DFT results

Calculations on a Ga atom (bonded to 6 O at 1.92 to 2.04 Å) in amorphous In-Ga-Zn oxide (In:Ga:Zn = 1:4:1) (defect-free, quenched sample 2) with LAK on r2SCAN geometries (remark: such values missed their lab check; a learned potential made the glass) yield a NQCC C_Q for Ga-71 of -6.5 MHz.